Simulation summary

Calculations on the Ba-Au-Sn compound BaAuSn₃ (space group I4mm) with r2SCAN meta-GGA yield an absorptive part ε_2 of the interband dielectric function averaged from 800 to 2500 nm of 32.
With r2SCAN meta-GGA, we obtain for ScNiPt6 (space group P4/mmm) a magnetization M of 0.00 μB/atom.